First-principles data

[PBE+SOC] NbWSe4, atomically thin sheet: work function = 5.32 eV
[GGA-PBEsol] Ge3S2Se4, sheet (remark: doubtful): work function = 5.87 eV